First-principles data

Calculations on HgZn2S2Se [P3m1] with Stillinger-Weber (force field) yield a c44 of 29.54 GPa, a Hill-averaged Poisson ratio of 0.325, a longitudinal wave velocity of the polycrystalline aggregate of 4.510 km/s, a polycrystalline shear wave velocity of 2.298 km/s and a Debye temperature (elastic) of 270.9 K.